Q: What does DFT (r2SCAN) give for LiGaSi2O6 clinopyroxene in C2/c, #15?
A: The C11 is 197 GPa, the C12 is 86.1 GPa, the C13 is 84.0 GPa, the C22 is 181 GPa, the C23 is 96.1 GPa and the C33 is 300 GPa.